Compound  Symmetry  Theory  Bulk modulus [GPa]
tetragonal ZrCo2BSi  No. 107  HSE  225
tetragonal FeNiSi2  No. 123  MACE-MPA-0 (machine-learned potential)  255
tetragonal Li3Hg2In3Te8  No. 81  GGA-PBEsol  29
KLiCdO2  P3m1  PET-MAD-S 1.6 (machine-learned potential)  64
Sr3Ag2PdZn3Ga3  Cm  PET-MAD-S 1.6 (machine-learned potential)  49
Fe3Si4  I4/mmm  GGA-PBEsol  222
tetragonal PrAgO  No. 129  MACE-MPA-0 (machine-learned potential)  64
TiSi3C4  P3m1  GGA-PBEsol  205
monoclinic La3AgO6  No. 10  GGA-PBEsol  121
hexagonal CaRuAs  No. 187  GGA-PBEsol  85
tetragonal VIr2Zn  No. 123  MACE-MPA-0 (machine-learned potential)  224
orthorhombic GeSi3  No. 63  r²SCAN  91
trigonal Sc2In3Ga3N8  No. 156  PET-MAD-S 1.6 (machine-learned potential)  153
tetragonal Sc3Ni2Cd  No. 123  r²SCAN  94
AgCd2InSe2S2  Fmm2  PET-OMat-S+D3(BJ) (machine-learned potential)  53
InAlSb2  P2/m  GGA-PBEsol  56
NiCu2Ag  P2/m  EAM (force field)  114
tetragonal Mo4PdSi5  No. 123  PET-MAD-S 1.6 (machine-learned potential)  193
tetragonal Mg5PdIn  No. 123  SG4  53
orthorhombic Hg2MgSe2Te  No. 71  GGA-PBEsol  63
BaLa2Au  P4mm  HSE  26
rhombohedral BaAu2Ga  No. 166  HSE  53
orthorhombic BaSrMn2Sn2Sb2  No. 38  GGA-PBEsol  51
orthorhombic HfSc2Mn3Ge3  No. 38  GGA-PBEsol  131